First-principles data

Calculations on titanium in an interstitial position in stibnite Sb$_2$S$_3$ with DD-RSH-CAM (remark: a lower state may be missing; less sure for a partly filled d or f shell; the guest may have taken a host atom's site; this method missed its lab check) yield a transition level above valence band (+3/0) of 1.21 eV and a transition level below conduction band (+3/0) of 0.60 eV.
With DFT-r2SCAN, we obtain for a carbon antisite on the silicon site adjacent to a silicon vacancy in 4H-SiC (energetically preferred configuration in each charge state) (remark: the spin is unsure; not checked against measurements) a transition level above valence band (-1/-2) of 1.94 eV, a pressure coefficient of the transition level's height above the valence band (-1/-2) of 5 meV/GPa and a pressure coefficient of the transition level's depth below the conduction band (-1/-2) of -2 meV/GPa.
With DD-r2SCAN, we obtain for a calcium-for-gallium substitution adjacent to an iron-for-gallium substitution in wurtzite GaN (energetically preferred configuration in each charge state) (remark: not checked against measurements) a transition level above valence band (+1/0) of 0.34 eV, a pressure coefficient of the transition level's height above the valence band (+1/0) of -4 meV/GPa and a pressure coefficient of the transition level's depth below the conduction band (+1/0) of 42 meV/GPa.
With DFT-r2SCAN, we obtain for a substitutional arsenic atom adjacent to a substitutional phosphorus atom in diamond-cubic Ge (μ$_{tot}$(q = +1) = 1 μB, μ$_{tot}$(q = 0) = 0 μB, q = 0 in a metastable atomic configuration) (remark: the pair isn't bound at some charges; this method missed its lab check) a transition level above valence band (+1/0) of 0.25 eV and a transition level below conduction band (+1/0) of 0.20 eV.
With DFT-r2SCAN, we obtain for a zirconium-for-silicon substitution adjacent to copper in an interstitial position in quartz (SiO$_2$) (No. 154) (energetically preferred configuration in each charge state) (remark: not checked against measurements) a transition level above valence band (+2/+1) of 0.72 eV, a pressure coefficient of the transition level's height above the valence band (+2/+1) of 75 meV/GPa and a pressure coefficient of the transition level's depth below the conduction band (+2/+1) of 18 meV/GPa.
With DFT-HSE06, we obtain for an aluminum–nitrogen divacancy in wurtzite AlN (total magnetic moment 1 μB for q = -1 and 0 μB for q = -2) a transition level above valence band (-1/-2) of 2.54 eV and a transition level below conduction band (-1/-2) of 3.06 eV.
With HISS, we obtain for tungsten in an interstitial position in corundum (Al$_2$O$_3$) (total magnetic moment 1 μB for q = -1 and 0 μB for q = -2) (remark: one charge is never the lowest (negative U); this method missed its lab check) a transition level above valence band (-1/-2) of 7.66 eV and a transition level below conduction band (-1/-2) of 1.78 eV.
With DFT-r2SCAN, we obtain for Cd on Zr's site in monoclinic ZrO2 (P21/c) (net spin 0 μB at charge 0 and 1 μB at charge -1) (remark: one charge is never the lowest (negative U); this method missed its lab check) a transition level above valence band (0/-1) of 0.66 eV and a transition level below conduction band (0/-1) of 3.49 eV.